Computed values

Formula & Symmetry & Case & Functional & Remark & Result \\
\hline
stibnite (Sb$_2$S$_3$) & - & Zr substitutional on Sb ($\mathrm{Zr_{Sb}}$), on the 4c site with 5 S neighbours at a mean 2.70 Å, with the pure elements as reservoirs & rev-vdW-DF2 with HSE06 band edges & a lower state may be missing; not checked against measurements & formation energy with Fermi level in mid gap -3.36 eV; most stable charge with Fermi level in mid gap 1 e \\
fluorinated monoclinic HfO2(001), with 7.6 bridging F per nm² & - & C atom (bonded to 3 C and Ru; one of 2 alike) of intact adsorbed Ru(EtCp)2, coverage 0.95 per nm² & PBEsol ΔSCF on r2SCAN+rVV10 geometries & its lab check passed, but had no case like this; one of several forms of this termination; the surface is metastable, as it has a lower form & core-level C 1s binding energy (from the vacuum level of the adsorbate-free surface, calibrated to one measured line) 290.12 eV \\
wurtzite AlN & P63mc & Ge on Al's site next to a vacancy of Al, charge 0, spin 1, about C1 symmetry, nucleus: N with 3 Al at 1.87 to 1.88 Å, with the most spin & PBEsol on HSE06 geometries & - & isotropic ¹⁴N hyperfine coupling a 10.6 MHz; axial ¹⁴N hyperfine coupling b (A∥ = a + 2b) 14.9 MHz; quadrupole coupling eQVzz/h of ¹⁴N 4.22 MHz; net spin on the atom (in its Voronoi cell) 0.662 electrons \\
amorphous oxide of In and Zn in the atomic ratio 1:3 & - & Zn atom (bonded to 4 O; 4.00 Å from the defect) at an O vacancy (charge 0; the missing O was bonded to 2 In and 1 Zn; nearest metals In at 2.0 Å, In at 2.1 Å, Zn at 2.6 Å, Zn at 2.8 Å and Zn at 3.4 Å) & HSE06 on r2SCAN geometries & such values missed their lab check; a learned potential made the glass; it may ionize in a larger cell & quadrupole coupling C_Q of ⁶⁷Zn 16.5 MHz \\
clean ($\bar{1}$11)-oriented monoclinic ZrO$_2$ surface & - & Br atom (bonded to O and Zr of the surface) of reacted Br2 (split into Br (on Zr) and Br (on O and Zr)), coverage 0.75 per nm² & HSE06 ΔSCF on r2SCAN+rVV10 geometries & not checked against measurements; other products may be lower; less sure, as electrons probably drifted into a level that the hole pulls down & core-level Br 3d5/2 binding-energy shift (relative to Br bonded to Br in gaseous Br2) -1.44 eV \\
Ru & Fm-3m & in uniaxial strain normal to (100), lateral lattice held & r²SCAN & run without spin, though a magnetic state lies lower at the highest stress; past the first instability in r2SCAN & stiffness of the softest long-wavelength acoustic wave (at 9% tensile strain) 107.4 GPa; stiffness of the softest long-wavelength acoustic wave (at 12% tensile strain) 102.3 GPa; stiffness of the softest long-wavelength acoustic wave (at 21% tensile strain) 40.2 GPa \\
Mo segregant at the O-terminated Ir(111)/SiO$_2$(0001) coincidence interface (SiO$_2$ as α-quartz) & - & substituting on the most compressed Ir site, one solute atom per 0.83 nm², matched at 13:4 surface cells, rotated by 13.9°, SiO2 strained by -0.4% and -0.4% & r²SCAN & not checked against measurements; an idealized interface, with no sites tried inside the SiO2; the partner has distorted & segregation energy from a substitutional site in bulk Ir (negative if bound) -0.60 eV \\
an adlayer of AlF on Ir(100) & - & 1.19 nm² cell & harmonic free energies on rev-vdW-DF2 & not checked against measurements; rough, and ignores reactions; a lower bound, as no denser layer was counted & equilibrium coverage (200 °C, under 10 Pa of AlF) 13.4 per nm²; equilibrium coverage (300 °C, under 10 Pa of AlF) 13.4 per nm²; equilibrium coverage (400 °C, under 10 Pa of AlF) 13.4 per nm² \\